DFT results

B2Al2NP3 (P3m1), +1% uniaxial strain along [11-20], other dimensions held by HSE06 hybrid DFT => calculated minimum vertical band gap 0.466 eV
U2Cu2In (P4/mbm) by DFT-LDA (remark: not the ground state) => calculated band gap Eg 0.00 eV
RuCo2Ni2Si10 (R3m) by SevenNet-l3i5 (machine-learned potential) (remark: without LO-TO splitting) => maximum zone-center phonon frequency (no LO-TO splitting) 439 cm-1
MoPt2 (Immm), -2% biaxial strain in the (010) plane by SevenNet-l3i5 (machine-learned potential) => total energy per atom referenced to zero strain 9.713 meV per atom, mean biaxial stress (tension positive) -5.233 GPa
In5B2N5P2 (R3m) by r²SCAN+rVV10 (remark: doubtful: the result may have an error that comes from the set-up or the analysis) => mean first-shell distance ⟨R⟩ for the In site 2.413 Å
LuZrBi (P4/nmm) by DFT (PBEsol) => mean atomic volume 24.8 Å^3/atom
Mn2RuC6P6 (P-31m) by WC => DOS within ~0.4 eV of EF 0.403 states/eV per atom, maximum atom-resolved spin moment 3.279 μ_B
FeCu2Ga3 (P4/mmm) by PET-OMat-S (machine-learned potential) => bulk modulus 119 GPa
MoRh (P4/mmm), -0.8% biaxial strain in the (001) plane by LAK => DOS within ~0.2 eV of EF 0.483 states/eV per atom, average Fermi velocity 7.759 10⁵ m/s
TaFeN4 (P2_12_12), on the lattice of FeRuN4 by HSEsol => calculated band gap Eg 0.00 eV
In3AlGaPAs4 (C2), -1.5% biaxial strain in the (100) plane by HSE06 hybrid DFT => a 5.953 Å, lattice constant b 29.08 Å, c 5.776 Å, D_calc 5.127 g/cm³, ⟨dNN⟩ 2.501 Å, shortest In–X distance (X in the first shell) 2.544 Å
VNi5As (P4/mmm) by SevenNet-0 (machine-learned potential) => elastic modulus C44 77.58 GPa, polycrystalline Poisson's ratio ν (Hill average) 0.369, longitudinal acoustic velocity (polycrystalline average) 5.754 km s⁻¹, transverse elastic wave velocity in the polycrystal 2.622 km s⁻¹, Debye temperature from elastic wave velocities 381.3 K